DFT results

1. CsAg3O2 [P-3m1], -0.8% (0001) biaxial strain: HSE06@PBE calculated smallest direct gap 2.627 eV
2. Sr2AuC [Cmcm]: PET-MAD-S 1.6 (machine-learned potential) (remark: doubtful: it relaxed to a cell whose proportions differ from the given one's by over 8%) volume 25.0 Å³ per atom
3. LaTe [Pm-3m]: DFT (LDA) density of states within about 0.2 eV of the Fermi level 0.919 states/eV per atom, mean Fermi velocity 4.143 10⁵ m/s, shear modulus (Hill average) 35.75 GPa, Young's modulus (Hill average) 91.62 GPa, energy relative to the rocksalt structure 93.08 meV/atom, Poisson's ratio (Hill average) 0.282
4. Ag2GaAlO4 [Pc]: SevenNet-0 (machine-learned potential) shear modulus (Hill average) 19.23 GPa, Young's modulus (Hill average) 54.26 GPa